Computed values

- TiN (100), bare, tricarbonyl(trimethylenemethane)ruthenium adsorbed on a full inhibitor layer of (dimethylamino)dimethyl(octyl)silane (bound by SiMe2(nOct)(NMe2) → SiC12H28N* + ½ H2; 1.1 per nm²), less one molecule per cell,, A = 1.78 nm² per cell: rev-vdW-DF2//r2SCAN+rVV10 (remark: not checked against measurements; its electronic state is in doubt) molecular adsorption energy (negative if bound) -1.20 eV
- Cu(111) (clean surface), reaction [C4H9O3P]H* + HfI4 → [C4H9O3P]HfI3* + HI at a full inhibitor layer of butylphosphonic acid (bound by BuPO3H2 → PC4H10O3* + ½ H2; 5.4 per nm²), A = 1.48 nm² per cell: rev-vdW-DF2//r2SCAN+rVV10 (remark: not checked against measurements; from a constrained structure, not a true saddle) transition-state energy relative to the separated reactants 3.57 eV, activation barrier relative to the adsorbed state 3.91 eV
- model of the native oxide film on cobalt, wurtzite CoO(0001) with bridging OH at a surface density of 5.7 nm⁻², reaction HfCl4 → HfCl3* + Cl* at a full inhibitor layer of 3-hexyne (bound by hexyne + H* → C6H11*; 2.8 per nm²), less one molecule per cell,, A = 1.40 nm² per cell: HSE06-D3(BJ)//r2SCAN+rVV10 (remark: not checked against measurements) transition-state energy relative to the separated reactants -2.93 eV, activation barrier relative to the adsorbed state 0.43 eV, ΔE_TS, inhibited minus uninhibited surface, each at its best site 0.03 eV, reaction energy from the separated reactants to the adsorbed products -3.17 eV
- amorphous HfO2 with 6.7 OH/nm², trichloro(cyclopentadienyl)hafnium adsorbed on a full inhibitor layer of acetic acid (bound by AcOH + OH* → C2H3O2* + H2O; 6.7 per nm²), less one molecule per cell,, A = 1.19 nm² per cell: transition-state theory on HSE06-D3(BJ)//r2SCAN+rVV10 (remark: not checked against measurements; one patch of a glass that a learned potential made; with estimated vibrations) Arrhenius activation energy for molecular desorption (250 °C) 1.32 eV, log10 of the rate constant for non-dissociative desorption in s⁻¹ at 150 °C 3.1, log10 of the rate constant for non-dissociative desorption in s⁻¹ at 250 °C 6.1, log10 of the rate constant for non-dissociative desorption in s⁻¹ at 350 °C 8.1
- amorphous SiO2 with 4.1 OH/nm², reaction C8H18O3P* + H2O → OctPO3H2 + OH* at a full inhibitor layer of octylphosphonic acid (bound by OctPO3H2 + OH* → PC8H18O3* + H2O; 4.1 per nm²), A = 1.45 nm² per cell: HSE06-D3(BJ)//r2SCAN+rVV10 (remark: r2SCAN+rVV10 missed its lab check on layers' densities and losses; one patch of a glass that a learned potential made; the reference surface relaxed to a lower form; the slab has a lower form) reaction energy from the separated reactants to the adsorbed products -0.26 eV, reaction energy from the separated reactants to the separated products 1.17 eV, energy cost of desorbing the volatile by-product 1.43 eV
- W(110) (clean surface), reaction W-[C4H11Si]* + MoCl5 → W-MoCl4* + [C4H11Si]Cl at a full inhibitor layer of butylsilane (bound by SiH3(nBu) → SiC4H11* + ½ H2; 4.7 per nm²), supercell area 1.48 nm², p_gas = 10 Pa: transition-state theory on r2SCAN+rVV10 (remark: not checked against measurements; from a constrained structure, not a true saddle; other bonds change too; the adsorbed precursor is ionized, so this holds only at about one per cell; the top is only an upper limit; the top may be a constrained point on the way into the layer; with estimated vibrations) log10(net TOF / s⁻¹) at 250 °C, without competing reactions 3.9, log10(net TOF / s⁻¹) at 400 °C, without competing reactions 3.0, log10(net TOF / s⁻¹) at 550 °C, without competing reactions 2.2
- Ru(0001) (clean surface), reaction [C9H21NO3Si]H* + Ru(EtCp)2 → [C9H21NO3Si]Ru(EtCp)* + EtCpH (Ru(EtCp)2 = bis(ethylcyclopentadienyl)ruthenium) at a full inhibitor layer of (3-aminopropyl)triethoxysilane (bound by APTES → SiC9H22NO3* + ½ H2; 1.3 per nm²), A = 1.57 nm² per cell: optB88-vdW//r2SCAN+rVV10 (remark: not checked against measurements; from a constrained structure, not a true saddle) transition-state energy relative to the separated reactants 1.59 eV, activation barrier relative to the adsorbed state 2.76 eV
- Cu2O(100) with 5.6 bridging OH per nm² (a model of copper's native oxide), carrying the product of O-H* + Mo(NMe2)4 → O-Mo(NMe2)3* + HNMe2, reaction Mo(NMe2)3* + H2 → MoH(NMe2)2* + HNMe2, A = 1.43 nm² per cell: r2SCAN+rVV10 (remark: not checked against measurements; its electronic state is in doubt) activation barrier relative to the adsorbed state 0.96 eV, transition-state energy relative to the separated reactants 0.91 eV
- amorphous Si3N4 film surface with NH2 and NH site densities of 4.3 and 4.3 nm⁻², respectively, bis(N,N'-diisopropylacetamidinato)cobalt adsorbed, A = 2.33 nm² per cell: transition-state theory on optB88-vdW//r2SCAN+rVV10 (remark: not checked against measurements; one patch of a glass that a learned potential made; the slab has a lower form) Arrhenius activation energy for molecular desorption (250 °C) 1.42 eV, log10 of the rate constant for non-dissociative desorption in s⁻¹ at 150 °C 2.4, log10 of the rate constant for non-dissociative desorption in s⁻¹ at 250 °C 5.6, log10 of the rate constant for non-dissociative desorption in s⁻¹ at 350 °C 7.8, log10 of the rate constant for non-dissociative desorption in s⁻¹ at 450 °C 9.4
- amorphous Al2O3 with 7.2 OH/nm², reaction ZnEt2 → ZnEt* + Et* (ZnEt2 = diethylzinc), A = 1.11 nm² per cell: ωB97M-V//r2SCAN+rVV10 (remark: r2SCAN+rVV10 missed its lab check on barriers; an approximate top, which may be no true saddle; one patch of a glass that a learned potential made; other bonds change too; the slab has a lower form) activation barrier relative to the adsorbed state 1.09 eV, transition-state energy relative to the separated reactants -0.07 eV
- W native oxide, modeled as a-WO3 with 4.1 OH/nm², reaction Ru(EtCp)(dmpd) → C14H19Ru* + H* (by C-H scission; Ru(EtCp)(dmpd) = (2,4-dimethylpentadienyl)(ethylcyclopentadienyl)ruthenium), supercell area 1.46 nm², p_gas = 10 Pa: transition-state theory on rev-vdW-DF2//r2SCAN+rVV10 (remark: this method missed its lab check on sticking probabilities; an upper limit; from a constrained structure, not a true saddle; one patch of a glass that a learned potential made; with estimated vibrations) log10 of the rate constant from the adsorbed state in s⁻¹ at 250 °C -6.8